{"formula": "the gas-phase ion-pair formation e⁻ + MoO(NH2)2 → MoO(NH2)⁺ + NH2⁻ + e⁻", "xc": "ωB97M-V//ωB97X-D3(BJ)", "remark": "not checked against measurements; a ground state's spin is unsure", "thermochemical threshold energy at 0 K [eV]": 10.57}
{"formula": "the gas-phase dissociative electron attachment e⁻ + ZrCp(NH2) → ZrCp⁻ + NH2", "xc": "r2SCAN-D4//ωB97X-D3(BJ)", "remark": "not checked against measurements", "thermochemical threshold energy at 0 K [eV]": 3.57}
{"formula": "dissociative electron ionisation of an isolated TiF4(AsH3) molecule into TiF4⁺, neutral AsH3 and 2 outgoing electrons", "xc": "B2GP-PLYP-D3(BJ)//ωB97X-D3(BJ)", "remark": "not checked against measurements", "thermochemical threshold energy at 0 K [eV]": 14.61}
{"formula": "gas-phase ion-pair formation e⁻ + Cu(hfac) → Cu⁺ + hfac⁻ + e⁻", "case": "hfac: hexafluoroacetylacetonato", "xc": "ωB97M-V//ωB97X-D3(BJ)", "remark": "not checked against measurements", "thermochemical threshold energy at 0 K [eV]": 7.46}